First-principles data

S on O's site next to Zr on Hf's site in monoclinic HfO2 (space group P21/c) (charge +1, spin 1/2, on the O site with 3 Hf at a mean 2.08 Å, about C1 symmetry, nucleus: O with 3 Hf at 2.16 to 2.27 Å and 1 Zr at 2.23 Å, 2.82 Å from the atom with the most spin) was studied in DD-PBE0 on HSE06 geometries (remark: this charge is never the stable one), where its isotropic ¹⁷O hyperfine constant A_iso equals -17.0 MHz, its ¹⁷O dipolar hyperfine coupling T (A∥ = a_iso + 2T) equals -7.72 MHz, its ¹⁷O CQ equals -0.54 MHz and its net unpaired spin inside the atomic Voronoi polyhedron equals 0.051 electrons.